Simulation summary

Formula & Symmetry & Method & Result & lab value \\
\hline
V5Ag8K2Rb5O20 & C2 & r2SCAN+rVV10 & density 5.02 g/cm³; cohesive energy 4.61 eV/atom & - \\
NaNb2O5 & Cmcm & DFT (r2SCAN) & density 4.51 g/cm³; energy above competing phases 77 meV/atom; cohesive energy 6.21 eV/atom; states at Fermi level 0.18 per eV per atom & - \\
alpha-Bi2Pd & - & DFT (r2SCAN) & density 11.31 g/cm³; energy above competing phases 18 meV/atom; cohesive energy 3.08 eV/atom; states at Fermi level 0.36 per eV per atom & density 11.65 g/cm³ (α, X-ray density) \\
W3TiLiSi8N16 & P63/mmc & DFT (r2SCAN) & density 5.77 g/cm³; energy above competing phases 70 meV/atom; cohesive energy 6.11 eV/atom; states at Fermi level 0.14 per eV per atom & - \\
NaCs2SbCl6 double perovskite & Fm-3m & r2SCAN+rVV10 & density 3.41 g/cm³; energy above competing phases -4 meV/atom; cohesive energy 3.19 eV/atom & - \\
Ca3C18F2 & P3m1 & r2SCAN+rVV10 & density 2.60 g/cm³; energy above competing phases 56 meV/atom; cohesive energy 6.97 eV/atom; states at Fermi level 0.17 per eV per atom & - \\
MgZr3C2N2 & R-3m & DFT (r2SCAN) & density 5.91 g/cm³; energy above competing phases 51 meV/atom; cohesive energy 6.71 eV/atom; states at Fermi level 0.09 per eV per atom & - \\
Lu2RaSe4 & Pnma & DFT (r2SCAN) & density 7.36 g/cm³; energy above competing phases -57 meV/atom; cohesive energy 5.08 eV/atom & - \\
C14 Mg2Tb & - & DFT (r2SCAN) & density 4.42 g/cm³; energy above competing phases 5 meV/atom; states at Fermi level 0.97 per eV per atom & - \\
HfTl2O3 & Cmc21 & DFT (r2SCAN) & density 9.26 g/cm³; energy above competing phases 143 meV/atom; cohesive energy 5.28 eV/atom & - \\
NiGd4Ge3O13 & P63 & DFT (r2SCAN) & density 6.97 g/cm³; energy above competing phases 58 meV/atom; cohesive energy 5.99 eV/atom & - \\
Zr3C2N & P4/nmm & DFT (r2SCAN) & density 6.76 g/cm³; energy above competing phases 30 meV/atom; cohesive energy 7.52 eV/atom; states at Fermi level 0.23 per eV per atom & - \\